pair of neutral In and Bi atoms in vacuum, pair energy minus the sum of the isolated-atom energies, lowest state found by scalar-relativistic MP2 (remark: not checked against measurements) -> interaction energy (0.9 Å apart) 563.9 eV, interaction energy (1 Å apart) 358.1 eV, interaction energy (1.1 Å apart) 228.1 eV
pair of neutral Cr and Zr atoms in vacuum, pair energy minus the sum of the isolated-atom energies, lowest state found by scalar-relativistic r2SCAN (remark: not checked against measurements; r2SCAN's free Zr atom has a configuration that isn't the lowest in CCSD(T)) -> interaction energy (1.5 Å apart) 5.027 eV, interaction energy (1.6 Å apart) 1.868 eV, interaction energy (1.8 Å apart) -0.518 eV, interaction energy (2 Å apart) -1.081 eV
pair of neutral He and Sb atoms in vacuum, pair energy minus the sum of the isolated-atom energies, lowest state found by scalar-relativistic MP2 (remark: not checked against measurements) -> interaction energy (0.35 Å apart) 615.4 eV, interaction energy (0.4 Å apart) 437.1 eV, interaction energy (0.45 Å apart) 320.0 eV, interaction energy (0.5 Å apart) 241.0 eV, interaction energy (0.6 Å apart) 145.6 eV, interaction energy (0.7 Å apart) 91.65 eV
pair of neutral Mn and Lu atoms in vacuum, pair energy minus the sum of the isolated-atom energies, lowest state found by scalar-relativistic PBE0 (remark: not checked against measurements) -> interaction energy (0.3 Å apart) 9787.1 eV, interaction energy (0.35 Å apart) 6497.0 eV, interaction energy (0.4 Å apart) 4393.7 eV, interaction energy (0.45 Å apart) 3038.8 eV, interaction energy (0.5 Å apart) 2158.5 eV, interaction energy (0.6 Å apart) 1157.9 eV
an isolated pair of neutral Se and W atoms, lowest electronic state found, relative to the separate atoms by scalar-relativistic PBE0 (remark: not checked against measurements) -> interaction energy (0.8 Å apart) 506.6 eV, interaction energy (0.9 Å apart) 311.2 eV
an isolated pair of neutral N and Hf atoms, lowest electronic state found, relative to the separate atoms by scalar-relativistic PBE0 (remark: not checked against measurements; lacks spin-orbit coupling, which matters here) -> interaction energy (1.4 Å apart) -1.763 eV, interaction energy (1.5 Å apart) -4.127 eV
pair of neutral Ca and Ge atoms in vacuum, pair energy minus the sum of the isolated-atom energies, lowest state found by scalar-relativistic CCSD(T) (remark: not checked against measurements) -> interaction energy (1.8 Å apart) 5.129 eV, interaction energy (2 Å apart) 2.616 eV, interaction energy (2.2 Å apart) 0.631 eV, interaction energy (2.4 Å apart) -0.516 eV
pair of neutral Ge and Nb atoms in vacuum, pair energy minus the sum of the isolated-atom energies, lowest state found by scalar-relativistic Hartree-Fock (remark: not checked against measurements) -> interaction energy (0.3 Å apart) 8347.3 eV, interaction energy (0.35 Å apart) 5635.3 eV, interaction energy (0.4 Å apart) 3896.3 eV, interaction energy (0.45 Å apart) 2793.1 eV, interaction energy (0.5 Å apart) 2070.8 eV, interaction energy (0.6 Å apart) 1103.1 eV